DFT results

Formula; Case; Functional; Remark; Result
alpha-Al₂O₃; Cl_O-C_Al complex, charge +1, spin 1/2, about C1 symmetry, nucleus: Al with 6 O at 1.85 to 2.17 Å, 2.8 Å from the atom with the most spin; HSE06 hybrid DFT; -; "aluminum-27 nuclear quadrupole coupling eQV_zz/h 6.81 MHz; EFG asymmetry parameter η 0.35; net unpaired spin inside the atomic Voronoi polyhedron 0.003 electrons; l = 0 projected spin population in the atom's PAW sphere 0.001 electrons; local p-channel spin population (PAW-sphere projection) 0.001 electrons"
monoclinic-phase ZrO₂ (-111), bare prior to replacing O with 2 Br (6.8 per square nanometre); recoil ejection of ZrBr3 from the surface, outward momentum normal to the surface imparted to the entire ZrBr₃ moiety, attached via 3 Zr–Br bonds with its Zr lying 2.12 Å beneath the topmost atom, 1.33 nm² simulation cell, 0 K; PBEsol on r²SCAN geometries; not checked against measurements; neutral ZrBr₃ removal energy at frozen geometry 4.45 eV
alpha-As₂Se₃; W_As, occupying 4e with 3 Se neighbours at an average 2.43 Å; HSE06 hybrid DFT; "a lower state may be missing; spin-orbit coupling matters here, and is left out; less sure for a partly filled d or f shell; a charge may not be stable"; "(2+/+) CTL above the VBM 0.59 eV; (2+/+) CTL below the CBM 1.45 eV; (+/0) CTL above the VBM 0.72 eV; (+/0) CTL below the CBM 1.32 eV"
hydrolysis of SiF₃-OSi(CH₃)₃ at the Si-O bond by H2O in water (cluster model of a silylated oxide or low-k film); 3 additional explicit water molecules, pure water, associative mechanism; LC-ωPBE-D3(BJ)/SMD//B3LYP-D4; "this method missed its lab check; no saddle was found, so a constrained structure stands in for it"; first transition-state free energy referenced to the reactants at infinite separation (silicon–oxygen bond formation, 25 °C) 33.3 kJ mol⁻¹